formula, space group, method, result
monoclinic CsMn3O6, "C2, no. 5", r2SCAN+U, largest magnetic moment from the spin density integrated over an atomic sphere 3.36 μB
Sr2Rh4AgSn3, P-4m2, r2SCAN meta-GGA, theoretical energy band gap 0.00 eV
hexagonal ZrPdAl, "P63/mmc, no. 194", r2SCAN meta-GGA, 4d-projected electron count per Zr site in the occupied bands 3.1; occupied Zr 4d band center relative to the Fermi level -2.23 eV; 4d-projected electron count per Pd site in the occupied bands 9.2; occupied Pd 4d band center relative to the Fermi level -3.85 eV; 3p-projected electron count per Al site in the occupied bands 2.3; occupied Al 3p band center relative to the Fermi level -2.90 eV
Ca2CuSn, P4/mmm, r2SCAN meta-GGA, absorption cross section per unit volume of a small sphere in water from 400 to 700 nm 29 μm²/μm³; absorption cross section per unit volume of a small sphere in water from 700 to 1350 nm 3.6 μm²/μm³
triclinic Lu2Co(SO4)2(TeO3)2, "P-1, no. 2", r2SCAN+U, magnetic moment per atom 0.14 μB per atom
VW5Cr4, P4/mmm, r2SCAN meta-GGA, formation energy 0.09 eV atom⁻¹
orthorhombic CmPoCl, "Pnma, no. 62", r2SCAN+rVV10, spacing between the uppermost valence band and the next one of like spin 0.11 eV
rhombohedral K4Sc3UTe8, "R-3m, no. 166", r2SCAN+rVV10, Sc local moment 0.03 μB; U local moment 2.73 μB